The reaction MoO2(acac)2 → MoO2(acac)* + acac* (MoO2(acac)2 = bis(acetylacetonato)dioxomolybdenum) on hydroxylated m-ZrO2(-111) with 4.5 bridging OH/nm² (1.33 nm² cell, gas at 10 Pa) was studied in transition-state theory on rev-vdW-DF2//r²SCAN+rVV10 (remark: this method missed its lab check on sticking probabilities; a lower path may exist; includes a rearrangement of the surface; the saddle may be that of another motion; with estimated vibrations), where its log10 k_fwd (k_fwd in s⁻¹, adsorbed reactant) at 250 °C equals 6.5.
The reaction O-H* + GaMe3 → O-GaMe2* + CH4 (GaMe3 = trimethylgallium) at a full inhibitor layer of aniline (bound by aniline + OH* → C6H6N* + H2O; 4.2 per nm²) on amorphous HfO2 film surface with an areal OH density of 6.7/nm² (1.19 nm² cell) was studied in HSE06-D3(BJ)//r²SCAN+rVV10 (remark: not checked against measurements; one patch of a glass that a learned potential made), where its ΔETS (vs. separated reactants) equals 0.83 eV, its activation barrier from the adsorbed state equals 1.41 eV, its transition-state energy difference between the inhibited and uninhibited surfaces (inhibited − uninhibited, each at its best site) equals 1.42 eV, its energy of the adsorbed products relative to the separated reactants equals -1.15 eV and its reaction energy between isolated reactants and isolated products equals -1.00 eV.
Within rev-vdW-DF2//r²SCAN+rVV10, the reaction [C6H6N]* + GaCl3 → Cl* + [C6H6N]GaCl2 at a full inhibitor layer of aniline (bound by aniline + OH* → C6H6N* + H2O; 4.5 per nm²) on amorphous Al2O3 film surface with an areal OH density of 7.2/nm² (1.11 nm² cell) (remark: not checked against measurements; an unconfirmed saddle; one patch of a glass that a learned potential made; the slab has a lower form) is found to have a ΔETS (vs. separated reactants) of 1.24 eV and an activation barrier from the adsorbed state of 1.73 eV.
The initial uptake of tricarbonyl(trimethylenemethane)ruthenium with no inhibitor on Si(100)-(2×1) in which every dimer bears one OH and one H, with the OH lined up on the same side of the row, compared with amorphous SiO2 at 4.1 OH per nm² (precursor at 10 Pa) was studied in transition-state theory on rev-vdW-DF2//r²SCAN+rVV10 (no better than guessing on published processes) (remark: this method missed its lab check on sticking probabilities; first steps on ideal surfaces, not a film's selectivity; one patch of a glass that a learned potential made; the limits are for a further step that takes 1 s or no time; the reference surface relaxed to a lower form; the slab has a lower form; this approach missed its lab check on selectivity), where its lower limit of log10 of the uptake rate on hydroxylated Si over that on SiO2 (150 °C) equals -5.0, its lower limit of log10 of the uptake rate on hydroxylated Si over that on SiO2 (250 °C) equals -6.6, its lower limit of log10 of the uptake rate on hydroxylated Si over that on SiO2 (350 °C) equals -6.9, its upper limit of log10 of the uptake rate on hydroxylated Si over that on SiO2 (150 °C) equals -2.7, its upper limit of log10 of the uptake rate on hydroxylated Si over that on SiO2 (250 °C) equals 0.1 and its upper limit of log10 of the uptake rate on hydroxylated Si over that on SiO2 (350 °C) equals 2.2.
Within rev-vdW-DF2//r²SCAN+rVV10, the reaction GaMe3 → GaMe2* + Me* (GaMe3 = trimethylgallium) at a full inhibitor layer of aniline (bound by aniline → C6H6N* + ½ H2; 4.5 per nm²), less one molecule per cell, on bare TiN(100) (1.78 nm² cell) (remark: not checked against measurements) is found to have an energy of the adsorbed products relative to the separated reactants of -0.17 eV.
H2 adsorbed on a full inhibitor layer of thiophene (bound by thiophene → C4H3S* + ½ H2; 4.7 per nm²) on clean Cu(111) surface (1.48 nm² cell, gas at 10 Pa) was studied in transition-state theory on r²SCAN+rVV10 (remark: this method missed its lab check on layers' densities and losses), where its log10 θ_mol,eq (fractional, non-reactive) at 250 °C equals -7.5.
Within transition-state theory on rev-vdW-DF2//r²SCAN+rVV10, the reaction Ru(tmm)(CO)3 → Ru(tmm)(CO)2* + CO* (Ru(tmm)(CO)3 = tricarbonyl(trimethylenemethane)ruthenium) at a full inhibitor layer of butyl(dimethylamino)dimethylsilane (bound by SiMe2(nBu)(NMe2) → SiC8H20N* + ½ H2; 1.9 per nm²), less one molecule per cell, on bare Ru(0001) (1.57 nm² cell, gas at 10 Pa) (remark: not checked against measurements; the product can fall back, so it assumes a further step that takes 1 s; with estimated vibrations) is found to have a log10 of the net rate per site in s⁻¹ at 150 °C, ignoring competing reactions of -1.1, a log10 of the net rate per site in s⁻¹ at 250 °C, ignoring competing reactions of -0.9 and a log10 of the net rate per site in s⁻¹ at 350 °C, ignoring competing reactions of -0.8.
The reaction Si-H* + SnCl4 → Si-SnCl3* + HCl on Si(100)-2×1:H, with a single H on every dimer atom (1.18 nm² cell) was studied in HSE06-D3(BJ)//r²SCAN+rVV10 (remark: r2SCAN+rVV10 missed its lab check on barriers; an approximate top, which may be no true saddle), where its activation barrier from the adsorbed state equals 1.19 eV and its ΔETS (vs. separated reactants) equals 0.62 eV.
The reaction [C4H12NSi]* + Mo(MeCp)(CO)2(NO) → [C4H12NSi]Mo(MeCp)(CO)(NO)* + CO (Mo(MeCp)(CO)2(NO) = dicarbonyl(methylcyclopentadienyl)(nitrosyl)molybdenum) at a full inhibitor layer of bis(dimethylamino)dimethylsilane (bound by SiMe2(NMe2)2 + H* → SiC4H12N* + C2H7N; 2.1 per nm²), less one molecule per cell, on amorphous SiO2 film surface with an areal OH density of 4.1/nm² (1.45 nm² cell) was studied in r²SCAN+rVV10 (remark: an unconfirmed saddle; one patch of a glass that a learned potential made; the reference layer relaxed to a lower form; the slab has a lower form), where its Mo–N distance between the reacting atoms in the transition state equals 2.38 Å and its Mo–C distance between the reacting atoms in the transition state equals 2.37 Å.
Within transition-state theory on r²SCAN+rVV10, the reaction HfCl4 → HfCl3* + Cl* at a full inhibitor layer of (dimethylamino)dimethyl(3,3,3-trifluoropropyl)silane (bound by SiMe2(C2H4CF3)(NMe2) → SiC6H13NF3* + CH3*; 1.3 per nm²), less one molecule per cell, on clean W(110) surface (1.48 nm² cell, gas at 10 Pa) (remark: not checked against measurements; the product can fall back, so it assumes a further step that takes 1 s; with estimated vibrations) is found to have a log10 of the net rate per site in s⁻¹ at 150 °C, ignoring competing reactions of 1.9, a log10 of the net rate per site in s⁻¹ at 250 °C, ignoring competing reactions of 1.6 and a log10 of the net rate per site in s⁻¹ at 350 °C, ignoring competing reactions of 1.5.
The reaction O-[C6H11]* + Ru(EtCp)2 → O-Ru(EtCp)* + [C6H11]EtCp (Ru(EtCp)2 = bis(ethylcyclopentadienyl)ruthenium) at a full inhibitor layer of 3-hexyne (bound by hexyne + H* → C6H11*; 2.7 per nm²), less one molecule per cell, on model native oxide of Mo: a-MoO3, 4.1 OH nm⁻² (1.46 nm² cell, gas at 10 Pa) was studied in transition-state theory on HSE06-D3(BJ)//r²SCAN+rVV10 (remark: not checked against measurements; one patch of a glass that a learned potential made; with estimated vibrations), where its log10 k_fwd (k_fwd in s⁻¹, adsorbed reactant) at 250 °C equals -28.5.
Bis(ethylcyclopentadienyl)ruthenium adsorbed on β-Si3N4(0001) (surface coverage per nm²: 6.0 Cl, 6.0 NH) (1.50 nm² cell) was studied in optB88-vdW//r²SCAN+rVV10 (remark: not checked against measurements), where its molecular adsorption energy (negative if bound) equals -0.78 eV.
Within optB88-vdW//r²SCAN+rVV10, the reaction Hf(NEtMe)4 → Hf(NEtMe)3* + NEtMe* (Hf(NEtMe)4 = tetrakis(ethylmethylamido)hafnium) on amorphous InGaZnO4 film surface with an areal OH density of 6.9/nm² (2.33 nm² cell) (remark: r2SCAN+rVV10 missed its lab check on barriers; a higher saddle may lie on the way; a lower path may exist; includes a rearrangement of the surface; one patch of a glass that a learned potential made; the adsorbed molecule has a nearly broken bond; the slab has a lower form) is found to have an activation barrier from the adsorbed state of 1.21 eV.
The reaction Ru(EtCp)(dmpd) → Ru(EtCp)* + dmpd* (Ru(EtCp)(dmpd) = (2,4-dimethylpentadienyl)(ethylcyclopentadienyl)ruthenium) on clean C54-TiSi2(001) (1.57 nm² cell, gas at 10 Pa) was studied in transition-state theory on r²SCAN+rVV10 (remark: this method missed its lab check on sticking probabilities; a higher saddle may lie on the way; the saddle may be that of another motion; the slab has a lower form), where its log10 of the backward rate constant (s⁻¹) at 250 °C equals 2.2 and its log10 of the probability of reaction per gas-surface collision at 250 °C equals 0.0.
Within transition-state theory on r²SCAN+rVV10, tricarbonyl(trimethylenemethane)ruthenium adsorbed on a full inhibitor layer of acetic acid (bound by AcOH → C2H3O2* + ½ H2; 7.2 per nm²) on clean Pt(111) surface (1.67 nm² cell, gas at 10 Pa) (remark: not checked against measurements; with estimated vibrations) is found to have a log10 θ_mol,eq (fractional, non-reactive) at 250 °C of -10.9.
Within r²SCAN+rVV10, MoO2Cl2 adsorbed on a full inhibitor layer of (dimethylamino)trimethylsilane (bound by SiMe3(NMe2) → SiC3H9* + C2H6N*; 1.1 per nm²) on Mo(110) with a (2×1) overlayer of 0.5 ML O in threefold hollow sites (1.82 nm² cell) (remark: the inhibitors move aside, over an unknown barrier) is found to have a nearest-neighbour distance from the molecule's O to surface Mo of 2.05 Å, a closest-contact distance r_min from adsorbate Mo to surface Mo of 2.60 Å, a h(Mo) of the precursor above the uppermost heavy atom of the unperturbed layer of -1.4 Å and a Q_Bader(adsorbate) of -1.10 e.
Within transition-state theory on r²SCAN+rVV10, the reaction Mo(cht)(CO)2* + H2 → Mo(cht)(CO)2(H2) (which leaves the surface) on amorphous Ta2O5 with 4.7 OH/nm² after Mo(cht)(CO)3 → Mo(cht)(CO)2* + CO (1.27 nm² cell, gas at 10 Pa) (remark: not checked against measurements; one patch of a glass that a learned potential made; the slab has a lower form) is found to have an Arrhenius parameter Ea for the rate constant from the adsorbed state at 250 °C of 0.84 eV, a log10 of the prefactor of the reaction from the adsorbed state in s⁻¹ at 250 °C of 12.8, a log10 k_fwd (k_fwd in s⁻¹, adsorbed reactant) at 250 °C of 4.7, a log10 of the backward rate constant (s⁻¹) at 250 °C of 10.1, an activation energy from the local Arrhenius slope for gaseous product desorption at 250 °C of 1.07 eV and a log10 of the product desorption prefactor in s⁻¹ (250 °C) of 18.7.
Within HSE06-D3(BJ)//r²SCAN+rVV10, the reaction O-H* + Ru(EtCp)2 → O-Ru(EtCp)* + EtCpH (Ru(EtCp)2 = bis(ethylcyclopentadienyl)ruthenium) on hydroxylated h-La2O3(0001) with 10.0 OH nm⁻² (1.20 nm² cell) (remark: r2SCAN+rVV10 missed its lab check on barriers; the slab has a lower form; the surface has many forms, and lower ones may exist) is found to have an activation barrier from the adsorbed state of 2.57 eV and a ΔETS (vs. separated reactants) of 1.32 eV.
The reaction Hf(NMe2)4 → C8H23HfN4* + H* (by C-H scission, on the surface's metal atoms; Hf(NMe2)4 = tetrakis(dimethylamido)hafnium) at a full inhibitor layer of aniline (bound by aniline → C6H6N* + ½ H2; 3.9 per nm²), less one molecule per cell, on uncovered cubic TaN(100) in a distorted form (1.54 nm² cell, gas at 10 Pa) was studied in transition-state theory on rev-vdW-DF2//r²SCAN+rVV10 (remark: not checked against measurements; from a constrained structure, not a true saddle; its electronic state is in doubt; the ideal slab's distortion is peculiar to this cell; with estimated vibrations), where its log10 of the net rate per site in s⁻¹ at 150 °C, ignoring competing reactions equals -14.1, its log10 of the net rate per site in s⁻¹ at 250 °C, ignoring competing reactions equals -13.1 and its log10 of the net rate per site in s⁻¹ at 350 °C, ignoring competing reactions equals -12.3.
MoF6 adsorbed on Ge(100)-2×1:H, with a single H on every dimer atom (1.28 nm² cell) was studied in r²SCAN+rVV10 (remark: an electron probably moves on adsorption), where its change in surface dipole moment per simulation cell upon adsorption (positive when its positive end faces outward) equals -0.76 e Å, its zero-point energy (ZPE) contribution to the adsorption energy equals -0.03 eV and its entropy of adsorption in the harmonic approximation at 250 °C and 1 bar equals -128 J/(mol K).
Within transition-state theory on ωB97M-V//r²SCAN+rVV10, HfCl4 adsorbed on a full inhibitor layer of butylphosphonic acid (bound by BuPO3H2 + OH* → PC4H10O3* + H2O; 1.4 per nm²), less one molecule per cell, on amorphous WO3 with 4.1 OH per nm² (a model of tungsten's native oxide) (1.46 nm² cell, gas at 10 Pa) (remark: not checked against measurements; one patch of a glass that a learned potential made; with estimated vibrations) is found to have a log10 θ_mol,eq (fractional, non-reactive) at 250 °C of -1.4.
Within transition-state theory on rev-vdW-DF2//r²SCAN+rVV10 (no better than guessing on published processes), the initial uptake of tricarbonyl(trimethylenemethane)ruthenium with no inhibitor on H(1 ML, fcc hollows)/Ru(0001) vs. amorphous SiO2 with 4.1 OH nm⁻² (precursor at 10 Pa) (remark: this method missed its lab check on sticking probabilities; first steps on ideal surfaces, not a film's selectivity; one patch of a glass that a learned potential made; the reference surface relaxed to a lower form; the slab has a lower form; this approach missed its lab check on selectivity) is found to have a base-10 logarithm of the uptake rate on H-precovered Ru divided by that on SiO2 at 150 °C of -9.2.